First-principles data

compound	symmetry	theory	lowest optical phonon at the zone centre (negative if imaginary) [cm⁻¹]
tetragonal ordered Cs₀.₅K₀.₅F	P4/mmm	PET-MAD-S 1.6+D3(BJ) (machine-learned potential)	-49.08
orthorhombic ordered Hf₀.₅Ti₀.₅N	Pmmn	DFT (PBE)	140.3